We ran optB88-vdW//rev-vdW-DF2 on Rh(C2H4)2(acac) adsorbed on Rh(111) precovered with 1.3 acac per nm² (1.57 nm² cell, acac: acetylacetonate) (remark: the same calculation in rev-vdW-DF2 missed its lab check on clean surfaces; it may split as it lands) and found that its shift in adsorption energy vs. the clean surface (positive if weaker) is 0.07 eV.